Computed values

DFT-PBEsol run on Ru (ruthenium metal) in No. 194, migration of a substitutional Ni impurity atom into a neighboring V_Ru, 2.7 Å hop along (1, 1, 0) in fractional coordinates (remark: not checked against measurements) finished: forward hop barrier = 1.59 eV
RPBE run on Ir (iridium) in No. 225, single Ir self-diffusion hop by the vacancy mechanism, 2.72 Å hop along (0, 0.5, 0.5) in fractional coordinates (remark: not checked against measurements) finished: forward hop barrier = 2.48 eV